Calculated properties

Within r2SCAN meta-GGA, TiVIr2 [Cmcm] is found to have an elastic constant (C44) of 166 GPa, an elastic constant (C55) of 108 GPa and an elastic constant (C66) of 125 GPa. Y5P4S [I4/m] was studied in r2SCAN meta-GGA, where its elastic constant (C16) equals 19.0 GPa. Within r2SCAN meta-GGA, Sr2MgGa7 [P-4m2] is found to have an elastic constant (C11) of 89.6 GPa, an elastic constant (C12) of 39.4 GPa, an elastic constant (C13) of 29.2 GPa, an elastic constant (C33) of 116 GPa, an elastic constant (C44) of 38.7 GPa and an elastic constant (C66) of 36.6 GPa. Within r2SCAN meta-GGA, Th2CoB10 [Pbam] is found to have an elastic constant (C44) of 142 GPa, an elastic constant (C55) of 145 GPa and an elastic constant (C66) of 217 GPa.